DFT results

- the reaction Cu(CH3N(CH3)CH2CH(CH2)O)* → Cu* + CH3N(CH3)CH2CH(CH2)O* on Al-terminated θ-CuAl2(001): rev-vdW-DF2 (remark: this method missed its lab check) intrinsic activation energy of the surface step, from the adsorbed reactant 0.57 eV